film of cubic InAs(110) on cuprite Cu<sub>2</sub>O(110)
functional: r2SCAN+rVV10 with HSE06 band edges
valence-band offset (InAs minus Cu<sub>2</sub>O): 0.36 eV
conduction-band offset (InAs minus Cu<sub>2</sub>O): -1.30 eV

a-Al<sub>2</sub>O<sub>3</sub>–crystalline HfNbC<sub>2</sub> interface, with 4.5 O/nm² at the interface
functional: r2SCAN with HSE06 band edges
remark: a learned potential made the glass; doubtful
Schottky barrier Φ<sub>p</sub>: 4.333 eV